Simulation summary

We ran rev-vdW-DF2 on CH3C(CH2)(CH3)NH2* on Pt(111) and found that its shortest bond from adsorbate C to surface Pt is 2.08 Å, its shortest bond from adsorbate N to surface Pt is 2.12 Å, its longest C-C bond length within the adsorbate is 1.54 Å and its C-N bond length within the adsorbate is 1.51 Å.